HgAl2GeSb4 (I-42m), temperature: 600, bands: hse06, carriers: electrons, doping: 19 / AMSET without the carriers' screening of phonons (r2SCAN's bands fitted to HSE06's, with spin-orbit coupling) / polar optical phonon (POP) fraction of intrinsic electron scattering at 600 K: 82 % / electron POP scattering rate at 600 K (undoped crystal): 11.2 per ps / AMSET thermopower at n = 10¹⁹ cm⁻³ and T = 600 K: -219 uV/K
tetragonal Ag2MgSiTe4 (#82), temperature: 600, bands: hse06, carriers: electrons, doping: 19 / AMSET without the carriers' screening of phonons (r2SCAN's bands fitted to HSE06's, with spin-orbit coupling) / polar optical phonon (POP) fraction of intrinsic electron scattering at 600 K: 86 % / electron POP scattering rate at 600 K (undoped crystal): 61.5 per ps / electrical conductivity at an electron concentration of 10¹⁹ cm⁻³ and 600 K (AMSET): 74 S/cm / AMSET thermopower at n = 10¹⁹ cm⁻³ and T = 600 K: -315 uV/K
Se$_{8}$S (C2, No. 5) / AMSET without the carriers' screening of phonons (r2SCAN's bands fitted to HSE06's, with spin-orbit coupling) / polar optical phonon (POP) fraction of intrinsic electron scattering at 600 K: 50 % / thermoelectric power factor (PF) anisotropy ratio, best/worst axis, with electron doping optimised for the best axis (AMSET, T = 600 K): 5.2 / maximum n-type power factor along the best axis at 600 K (AMSET): 10.9 μW/(cm K²) / electrical conductivity at an electron concentration of 10¹⁹ cm⁻³ and 600 K (AMSET): 82 S/cm / AMSET carrier mobility at an n-type doping level of 10¹⁹ cm⁻³ and T = 600 K: 51 cm²/Vs
CdSbAs (I212121), temperature: 600, bands: hse06, carriers: electrons, doping: 19 / AMSET without the carriers' screening of phonons (r2SCAN's bands fitted to HSE06's, with spin-orbit coupling) / polar optical phonon (POP) fraction of intrinsic electron scattering at 600 K: 90 % / electron POP scattering rate at 600 K (undoped crystal): 55.1 per ps / electrical conductivity at an electron concentration of 10¹⁹ cm⁻³ and 600 K (AMSET): 224 S/cm / AMSET thermopower at n = 10¹⁹ cm⁻³ and T = 600 K: -224 uV/K
Ag$_{2}$Ga$_{2}$TeS$_{3}$ (C2, No. 5) / AMSET without the carriers' screening of phonons (r2SCAN's bands fitted to HSE06's, with spin-orbit coupling) / polar optical phonon (POP) fraction of intrinsic electron scattering at 600 K: 94 % / thermoelectric power factor (PF) anisotropy ratio, best/worst axis, with electron doping optimised for the best axis (AMSET, T = 600 K): 1.1 / maximum n-type power factor along the best axis at 600 K (AMSET): 5.1 μW/(cm K²) / electrical conductivity at an electron concentration of 10¹⁹ cm⁻³ and 600 K (AMSET): 149 S/cm / AMSET carrier mobility at an n-type doping level of 10¹⁹ cm⁻³ and T = 600 K: 93 cm²/Vs
ordered GeTe$_{0.8}$Se$_{0.2}$ (R3m, No. 160), temperature: 600, bands: hse06, carriers: electrons, doping: 19 / AMSET without the carriers' screening of phonons (r2SCAN's bands fitted to HSE06's, with spin-orbit coupling) / polar optical phonon (POP) fraction of intrinsic electron scattering at 600 K: 73 % / electron POP scattering rate at 600 K (undoped crystal): 31.5 per ps / electrical conductivity at an electron concentration of 10¹⁹ cm⁻³ and 600 K (AMSET): 309 S/cm / AMSET thermopower at n = 10¹⁹ cm⁻³ and T = 600 K: -314 uV/K
marcasite-type RuAs2 (Pnnm) / AMSET without the carriers' screening of phonons (r2SCAN's bands fitted to HSE06's, with spin-orbit coupling) / polar optical phonon (POP) fraction of intrinsic electron scattering at 600 K: 96 % / thermoelectric power factor (PF) anisotropy ratio, best/worst axis, with electron doping optimised for the best axis (AMSET, T = 600 K): 2.5 / maximum n-type power factor along the best axis at 600 K (AMSET): 37.0 μW/(cm K²) / electrical conductivity at an electron concentration of 10¹⁹ cm⁻³ and 600 K (AMSET): 68 S/cm / AMSET carrier mobility at an n-type doping level of 10¹⁹ cm⁻³ and T = 600 K: 42 cm²/Vs
ordered Sn$_{0.5}$Ge$_{0.5}$S (P2$_{1}$/m, No. 11) / AMSET without the carriers' screening of phonons (r2SCAN's bands fitted to HSE06's, with spin-orbit coupling) / polar optical phonon (POP) fraction of intrinsic electron scattering at 600 K: 97 % / thermoelectric power factor (PF) anisotropy ratio, best/worst axis, with electron doping optimised for the best axis (AMSET, T = 600 K): 2.6 / maximum n-type power factor along the best axis at 600 K (AMSET): 36.9 μW/(cm K²) / electrical conductivity at an electron concentration of 10¹⁹ cm⁻³ and 600 K (AMSET): 78 S/cm / AMSET carrier mobility at an n-type doping level of 10¹⁹ cm⁻³ and T = 600 K: 49 cm²/Vs
MgHg$_{2}$CdSe$_{4}$ (I$\bar{4}$2m, No. 121) / AMSET without the carriers' screening of phonons (r2SCAN's bands fitted to HSE06's, with spin-orbit coupling) / polar optical phonon (POP) fraction of intrinsic electron scattering at 600 K: 98 % / thermoelectric power factor (PF) anisotropy ratio, best/worst axis, with electron doping optimised for the best axis (AMSET, T = 600 K): 1.1 / maximum n-type power factor along the best axis at 600 K (AMSET): 2.9 μW/(cm K²) / electrical conductivity at an electron concentration of 10¹⁹ cm⁻³ and 600 K (AMSET): 163 S/cm / AMSET carrier mobility at an n-type doping level of 10¹⁹ cm⁻³ and T = 600 K: 102 cm²/Vs
BiSbTe3 (C2/m), temperature: 600, bands: hse06, carriers: electrons, doping: 19 / AMSET without the carriers' screening of phonons (r2SCAN's bands fitted to HSE06's, with spin-orbit coupling) / polar optical phonon (POP) fraction of intrinsic electron scattering at 600 K: 90 % / electron POP scattering rate at 600 K (undoped crystal): 68.9 per ps / electrical conductivity at an electron concentration of 10¹⁹ cm⁻³ and 600 K (AMSET): 180 S/cm / AMSET thermopower at n = 10¹⁹ cm⁻³ and T = 600 K: -284 uV/K
KNaGa2BiSb7 (Pmn21), temperature: 600, bands: hse06, carriers: electrons, doping: 19 / AMSET without the carriers' screening of phonons (r2SCAN's bands fitted to HSE06's, with spin-orbit coupling) / polar optical phonon (POP) fraction of intrinsic electron scattering at 600 K: 81 % / electron POP scattering rate at 600 K (undoped crystal): 39.6 per ps / electrical conductivity at an electron concentration of 10¹⁹ cm⁻³ and 600 K (AMSET): 184 S/cm / AMSET thermopower at n = 10¹⁹ cm⁻³ and T = 600 K: -295 uV/K
PdS$_{2}$ (C2/c, No. 15), temperature: 600, carriers: electrons, doping: 19 / r²SCAN / polar optical phonon (POP) fraction of intrinsic electron scattering at 600 K: 82 % / electron POP scattering rate at 600 K (undoped crystal): 10.2 per ps / electron deformation potential: 1.8 eV / high-frequency dielectric constant ε$_{∞}$ used in the AMSET calculation: 17.5